DFT results

Formula & Space group & Method & Result & measured \\
\hline
U$_{2}$AsN$_{2}$ & I4/mmm, no. 139 & r2SCAN & density 11.11 g/cm³; cohesive energy 6.22 eV atom⁻¹; total density of states (TDOS) at E$_{F}$ 0.402 per eV per atom & - \\
beta-Ag2Te & P21/c & r2SCAN+rVV10 & density 7.96 g/cm³; cohesive energy 3.02 eV atom⁻¹ & density = 8.4 g/cm³ (hessite), cohesive energy = 2.82 eV per atom (heats of formation) \\
Cs$_{2}$LaIO$_{6}$ & Fm-3m, no. 225 & PBE & density 6.14 g/cm³; E$_{hull}$ (compound itself excluded from the hull) 4 meV atom⁻¹; cohesive energy 4.13 eV atom⁻¹ & - \\
YCoIn$_{5}$ & P4/mmm, no. 123 & PBE & density 7.56 g/cm³; E$_{hull}$ (compound itself excluded from the hull) 0 meV atom⁻¹; cohesive energy 3.22 eV atom⁻¹; total density of states (TDOS) at E$_{F}$ 0.36 per eV per atom & - \\
Ta$_{3}$CAs & Cmcm, no. 63 & PBE & density 14.06 g/cm³; E$_{hull}$ (compound itself excluded from the hull) 91 meV atom⁻¹; cohesive energy 7.54 eV atom⁻¹; total density of states (TDOS) at E$_{F}$ 0.43 per eV per atom & - \\
Ti$_{4}$SiC$_{3}$ & P6$_{3}$/mmc, no. 194 & PBE & density 4.57 g/cm³; E$_{hull}$ (compound itself excluded from the hull) -1 meV atom⁻¹; cohesive energy 7.00 eV atom⁻¹; total density of states (TDOS) at E$_{F}$ 0.35 per eV per atom & density = 4.59 g/cm³ (theoretical density from lattice parameters) \\
EuSbO$_{2}$I & Cmcm, no. 63 & r2SCAN & density 6.57 g/cm³; E$_{hull}$ (compound itself excluded from the hull) 0 meV atom⁻¹; cohesive energy 4.35 eV atom⁻¹ & - \\
KNb(BO$_{3}$)$_{2}$ & R-3, no. 148 & r2SCAN+rVV10 & density 3.40 g/cm³; cohesive energy 6.45 eV atom⁻¹ & - \\
U$_{2}$Ta & P6/mmm, no. 191 & r2SCAN & density 19.00 g/cm³; E$_{hull}$ (compound itself excluded from the hull) 1 meV atom⁻¹; cohesive energy 6.29 eV atom⁻¹; total density of states (TDOS) at E$_{F}$ 1.34 per eV per atom & - \\
rock salt mercury polonide & - & r2SCAN+rVV10 & density 11.41 g/cm³; E$_{hull}$ (compound itself excluded from the hull) 56 meV atom⁻¹; cohesive energy 1.58 eV atom⁻¹; total density of states (TDOS) at E$_{F}$ 0.60 per eV per atom & density = 11.1 g/cm³ (halite type) \\
ScMnNi$_{4}$ & F-43m, no. 216 & r2SCAN & density 7.30 g/cm³; E$_{hull}$ (compound itself excluded from the hull) -12 meV atom⁻¹; cohesive energy 4.69 eV atom⁻¹; total density of states (TDOS) at E$_{F}$ 0.84 per eV per atom & - \\
UPdSb$_{2}$ & P4/nmm, no. 129 & r2SCAN & density 10.29 g/cm³; E$_{hull}$ (compound itself excluded from the hull) 0 meV atom⁻¹; cohesive energy 4.31 eV atom⁻¹; total density of states (TDOS) at E$_{F}$ 0.57 per eV per atom & - \\